Within revPBE, a sheet of WMo₂S₂Se₄ is found to have an EA of 3.81 eV.
Within PBE+D3, the (010) surface of Al3InP2Sb2 [Cm] (10.6 Å film) is found to have an EA of 4.29 eV.
Within rSCAN, the InGaAlAs₃ (11-20) surface [No. 156] (slab thickness = 8.2 Å) is found to have an EA of 3.97 eV.
Within HSE, As_Se in a sheet of Sb₂SeTe₂ (in-plane biaxial strain ε = +1.2%, substitution fraction 1/7) is found to have an EA of 5.19 eV.
A sheet of PbCdTe₂ [No. 160] (1L) was studied in LDA (remark: doubtful), where its EA equals 4.48 eV.
Experiment gives SnO2 (P42/mnm) an electron affinity of 4.8 eV. the tetragonal rutile SnO₂ (1 0 0) surface (slab thickness = 4.8 Å) was studied in HSEsol, where its EA equals 6.03 eV.
Within GGA-PBEsol, the Hg₂SSe (11-20) surface [No. 156] (slab thickness = 8.5 Å) is found to have an EA of 4.71 eV.
In experiments on SnS2 (P-3m1), the electron affinity is 4.16 eV (single crystal, 300 K, slight surface contamination, possible band bending, XPS and IPES). Within r2SCAN+D3(BJ), a sheet of 2H-SnS₂ (3 layers thick) is found to have an EA of 5.19 eV.
Within GGA-PBEsol, the (010) surface of SiGe [Imm2] (12.9 Å film, hydrogen-capped) is found to have an EA of 3.95 eV.
The (100) surface of B3NP2 [Imm2] (7.5 Å film) was studied in r²SCAN, where its EA equals 4.58 eV.
the GaAl₂As₂P (11-20) surface [No. 156] (slab thickness = 5.9 Å) was studied in PBEsol+D3(BJ), where its EA equals 5.01 eV.
Within HSE06@PBE, the Ge₂STe (0 1 0) surface [No. 8] (slab thickness = 6.0 Å) is found to have an EA of 4.04 eV.
A sheet of Sb₄SeTe₅ [No. 12] (2 layers thick) was studied in rev-vdW-DF2, where its EA equals 4.66 eV.
Within GGA-PBEsol, the Al₅As₄Sb (11-20) surface [No. 160] (slab thickness = 8.2 Å) is found to have an EA of 4.33 eV.
the Pb₃CdTe₄ (11-20) surface [No. 166] (slab thickness = 11.2 Å) was studied in GGA-PBE, where its EA equals 3.75 eV.
Within GGA-PBE, the (001) surface of NiWO4 [P2/c] (9.9 Å film) is found to have an EA of 6.71 eV.